compound; case; functional; remark; net s spin on the atom (in its PAW sphere) [electrons]; net p spin on the atom (in its PAW sphere) [electrons]; net d spin on the atom (in its PAW sphere) [electrons]
InGaZnO4 (amorphous, low density, 4.75 g/cm³); "Ga atom (neighbours O at 1.80, 1.86 and 1.88 Å; nearest metal Zn at 2.79 Å; 1.78 Å from the defect) with the most spin in its sphere at an O vacancy (charge +1; the missing O was bonded to 2 In and 1 Ga; nearest metals Ga at 1.8 Å, In at 2.3 Å, In at 2.6 Å, Zn at 2.7 Å and Ga at 3.1 Å)"; DFT-r2SCAN; "a learned potential made the glass; this form is never the stable one in HSE06"; 0.091; 0.098; 0.006